Simulation summary

Formula; Space group; Case; Theory; Remark; Result
amorphous HfO2 with 6.7 F per nm²; -; W atom (bonded to 6 F, and to O of the surface) of intact adsorbed WF6, coverage 0.84 per nm²; HSE06 ΔSCF on r²SCAN+rVV10 geometries; "not checked against measurements; one small patch, and a learned potential made the glass; the surface is metastable, as it has a lower form; a bond of the surface opens; less sure, as electrons probably drifted into a level that the hole pulls down; less sure for a transition metal in a compound"; core-level W 4f7/2 binding-energy shift (relative to W bonded to 6 F in gaseous WF6) -3.09 eV
isolated Ni atom dissolved interstitially in a-C:H (H atomic fraction 36%); -; Fermi level at the middle of the band gap; PBEsol on r²SCAN geometries; "not checked against measurements; the glass is a bond-switching model"; most stable charge state 0.00 e
argutite (germanium dioxide); -; N_O–N_O, charge +2, C1 symmetry, atom: the other of the defect's two N, with 1 N and 1 Ge as neighbours; DFT (r2SCAN); -; bond angle N-N-Ge 103 degrees
IGZO (InGaZnO4); P2/m; Hf_In–Li_Zn, Ga and Zn ordered in rows, charge +1, spin 1/2, on the In site with 6 O at a mean 2.19 Å, about C1 symmetry, nucleus: O with 2 Ga at 1.91 to 2.11 Å and 2 Zn at 1.98 to 2.02 Å, 2.67 Å from the atom with the most spin; hybrid DFT (HSE06); -; "principal ¹⁷O hyperfine value (smallest in size) 1.64 MHz; principal ¹⁷O hyperfine value (middle in size) 1.74 MHz; principal ¹⁷O hyperfine value (largest in size) -23.8 MHz; core-polarization part of the isotropic ¹⁷O hyperfine coupling 6.95 MHz"
nickel disilicide (NiSi2); Fm-3m; Va_Si^{×}, chemical-potential range limited by precipitation of the pure elements or by vacancies forming spontaneously, without other compounds as competing phases; PBEsol on r²SCAN geometries; not checked against measurements; "formation energy (Ni-rich) 0.03 eV; formation energy (Si-rich) 0.71 eV"
isolated Nb adatom at the A step of stepped Ag(111) (square microfacet); -; -; DFT (PBEsol); "the same calculation in r2SCAN+rVV10 missed its lab check on barriers; the adatom is metastable, as it's lower once it enters or rearranges the surface"; "hopping barrier on the upper terrace 0.036 eV; hopping barrier along the step's foot 0.401 eV; barrier for descending the step by a hop, from its upper edge 0.802 eV; Ehrlich-Schwoebel barrier by a hop (descent saddle less terrace saddle) 0.811 eV; barrier for descending the step by exchange, from its upper edge 0.075 eV; Ehrlich-Schwoebel barrier by exchange (descent saddle less terrace saddle) 0.084 eV"
2×1-reconstructed clean Si(001); -; "reaction SiH3Cl(g) → SiH3* + Cl* (dissociative adsorption; the two halves go to facing atoms of two dimer rows) at whichever two nearby dimer atoms give the lowest path (bare Si and bare Si), 2.36 nm² supercell"; RPBE//r²SCAN+rVV10; not checked against measurements; adsorption energy before reaction (negative if bound) 0.17 eV
elementary step *SiH2I2 → *SiH2I + *I on Si-terminated C54-TiSi2(111) in the presence of 4.4 preadsorbed CH3CH(CH3)O per nm²; -; supercell area of 1.36 nm²; rev-vdW-DF2; "this method missed its lab check on clean surfaces' barriers; the layer has a lower arrangement that the search missed; the surface itself rearranges; counts from the reactant's rearranged layer; the top may be too high, as its layer is in a higher form than the reactant's; the search may have missed a lower arrangement of the layer; getting through the layer probably has a higher barrier; no saddle, and the path may rise further"; energy of the proposed path's top relative to the gas-phase reactant 0.88 eV
an adlayer of OH on Al/Cu-terminated η2-CuAl(001) (axes b < c < a); -; 1.23 nm² cell; optB88-vdW//rev-vdW-DF2; "not checked against measurements; the surface itself rearranges"; "mean formation energy per adsorbate (4.1 per nm², against H2O(g) and H2(g)) -1.67 eV; mean formation energy per adsorbate (6.5 per nm², against H2O(g) and H2(g)) -1.65 eV"
a-Ga-Zn-O (cation ratio Ga:Zn = 1:1); -; "Zn atom (bonded to 4 O; 3.63 Å from the defect) at an O vacancy holding one H (charge -1; as H on metal; the missing O was bonded to 2 Ga and 1 Zn; nearest metals Ga at 1.8 Å, Ga at 1.8 Å, Zn at 2.4 Å, Zn at 3.0 Å and Zn at 3.3 Å)"; LAK on r²SCAN geometries; "such values missed their lab check; a learned potential made the glass; metals trap two of the electrons"; quadrupole coupling C_Q of ⁶⁷Zn 35.5 MHz
initial complex of TaH2(CH3O)3 with AlH3 on the gas-phase ligand-exchange pathway to TaH3(CH3O)2 + AlH2(CH3O); -; 2S+1 = 1; ωB97X-D3(BJ); -; "Al-O distance (bond that the reaction forms) 3.36 Å; Al-O Mayer bond order (bond that the reaction forms) 0.00"
a single Ag adatom on monolayer WS2; -; -; rev-vdW-DF2; the same calculation in r2SCAN+rVV10 missed its lab check on metal adatoms; adsorption energy from the free atom (negative if bound) -0.578 eV
amorphous indium gallium zinc oxide with an atomic ratio of In:Ga:Zn = 1:4:1; -; "O atom (bonded to 1 In, 1 Ga and 1 Zn; 3.17 Å from the defect) at an O vacancy (charge +2; the missing O was bonded to 1 In, 2 Ga and 1 Zn; nearest metals In at 2.4 Å, Ga at 2.5 Å, Zn at 2.7 Å, Ga at 2.8 Å and Zn at 3.2 Å)"; HSE06 on r²SCAN geometries; "such values missed their lab check; a learned potential made the glass; includes a lasting rearrangement of the glass"; quadrupole coupling C_Q of ¹⁷O 5.49 MHz
reaction Rh(EtCp)(cod)* → Rh(cyclo[CH2CH2CHCHCH2CHCHCH])(EtCp)* + H* on Rh(111) precovered with 1.3 (EtCp) per nm²; -; 1.57 nm² cell, cod: 1,5-cyclooctadiene; harmonic transition-state theory on RPBE//rev-vdW-DF2; "any barrier to entering the layer is left out; may be too fast, as any rise to the separated fragments isn't counted"; log10 of the reaction probability per collision from the gas (300 °C, if the layer doesn't block it) -19.7
Ni(iPr-dad) adsorbed on Ni/Si-terminated NiSi(010) (axes b < a < c); -; iPr-dad: 1,4-diisopropyl-1,4-diazabutadiene; rev-vdW-DF2; the surface itself rearranges; "net Bader charge on the adsorbate -1.44 e; work function change on adsorption (one adsorbate per 1.73 nm²) -0.77 eV; highest harmonic wavenumber of the adsorbate 3067 cm-1"
W-doped anatase TiO2 (2 W on Ti sites and 1 Ti vacancy per 16 formula units); -; most favorable arrangement found, C2 symmetry, no external stress, a ≤ b in the ideal anatase frame; DFT (PBEsol); the same calculation in r2SCAN+rVV10 missed its lab check; "soft-mode frequency along a 210 cm-1; soft-mode frequency along b 210 cm-1; soft-mode frequency along c 319 cm-1; soft-mode share of the ionic permittivity along a 0.09; soft-mode share of the ionic permittivity along b 0.09; soft-mode share of the ionic permittivity along c 0.49"
Ni at the Σ11 (332)[1-10] symmetric tilt grain boundary in fcc Cu; -; substituting for Cu 2.7 Å from the boundary plane, one solute atom per 1.20 nm²; DFT (r2SCAN); this method missed its lab check; segregation energy from a substitutional site in bulk Cu (negative if bound) 0.00 eV
gas-phase ion-pair formation e⁻ + VO(OEt)3 → VO(OEt)2⁻ + OEt⁺ (rearranged) + e⁻; -; -; B2GP-PLYP-D3(BJ)//ωB97X-D3(BJ); not checked against measurements; thermochemical threshold energy at 0 K 9.52 eV
F-terminated amorphous Al2O3 (7.2 F nm⁻²); -; "surface Al atom (bonded to F and 4 O, and to I of the adsorbate; 1.9 Å below the adsorbate-free surface's top heavy atom) beside intact adsorbed SiH2I2, θ = 0.90 nm⁻²"; PBEsol ΔSCF on r²SCAN+rVV10 geometries; "its lab check passed, but had no case like this; one small patch, and a learned potential made the glass; the surface is metastable, as it has a lower form; its calibration, in a metal, may not carry over"; core-level Al 2p3/2 binding energy (from the vacuum level of the adsorbate-free surface, calibrated to one measured line) 81.44 eV
gas-phase oxidative addition Mo(CH2CHCH2)Cp(CO) + CH4 → MoH(CH2CHCH2)(CH3)Cp(CO); -; -; PBE0-D3(BJ)//ωB97X-D3(BJ); "the same calculation in ωB97M-V missed its lab check on transition metals' reaction enthalpies; the path may end in a higher isomer of the product"; reaction enthalpy at 298 K -6.1 kJ/mol
tetragonal SrTiO3; I4/mcm; Cd on Ti's site, charge -1, spin 1/2, about C1 symmetry, nucleus: O with 1 Ti at 1.81 Å, 1 Cd at 2.14 Å and 4 Sr at 2.58 to 3.04 Å, 5.01 Å from the atom with the most spin; hybrid DFT (HSE06); "this charge is never the stable one; some of the distortion may be the host's own"; "isotropic ¹⁷O hyperfine coupling a -4.08 MHz; axial ¹⁷O hyperfine coupling b (A∥ = a + 2b) -2.13 MHz; quadrupole coupling eQVzz/h of ¹⁷O -1.49 MHz; field-gradient asymmetry η 0.24; net spin on the atom (in its Voronoi cell) 0.011 electrons; net s spin on the atom (in its PAW sphere) 0.001 electrons"
monoclinic gallium oxide; -; Ir_Ga, charge +1, spin 1/2, on the Ga site with 6 O at a mean 2.00 Å, about Cs symmetry, nucleus: O with 3 Ga at 1.91 to 2.14 Å and 1 Ir at 1.99 Å, 1.99 Å from the atom with the most spin; hybrid DFT (HSE06); -; "principal ¹⁷O hyperfine value (smallest in size) 3.27 MHz; principal ¹⁷O hyperfine value (middle in size) 6.36 MHz; principal ¹⁷O hyperfine value (largest in size) -12.8 MHz; core-polarization part of the isotropic ¹⁷O hyperfine coupling 2.64 MHz"
Ga3AlP4; P-43m; Rh_Al, ordered alloy, at the chemical-potential limit that minimizes the defect formation energy, μ_Rh = -1.3 eV and μ_Al = -1.03 eV referenced to the elements; r²SCAN with HSE06 band edges; "an unsure finite-size correction; not checked against measurements"; formation energy with Fermi level at valence band top (charge -4) 11.03 eV
anatase TiO2; I41/amd; Fe on Ti's site, net spin 4 μB at charge +2 and 3 μB at charge +1; DFT (r2SCAN); "the same atoms are lower as another defect; the spin is unsure; such values missed their lab check"; "effective phonon energy (charge +2, along the +2/+1 configuration coordinate) 32 meV; relaxation energy (charge +1, from the geometry of charge +2) 0.90 eV; Huang Rhys factor (charge +1, from the geometry of charge +2) 17; effective phonon energy (charge +1, along the +2/+1 configuration coordinate) 44 meV; emission width at 0 K (electron capture at charge +2) 0.55 eV"